Simulation summary

InSbTe₃ (space group Cm) by r2SCAN+D3(BJ)-ATM -> mean atomic volume 32.5 Å^3/atom
SnPb₃HgSe₅ (space group Cm) by r²SCAN -> formation enthalpy -0.50 eV/atom